We ran r²SCAN+rVV10 on the reaction Si-O + HBr → Si-Br + H-O of one molecule with one Si-O bond in amorphous SiOCN with 11% H (modelled as Si40O40N18C10H14) (at one 1.61 Å bond picked as typical, with the attacked Si bonded to 2 O, 1 N and 1 C, and the leaving O to 2 Si at an angle of 152° to the bond) (remark: not checked against measurements; the glass is a bond-switching model) and found that its energy of the molecule beside the bond before it reacts (relative to the free gas and the empty glass) is -0.52 eV.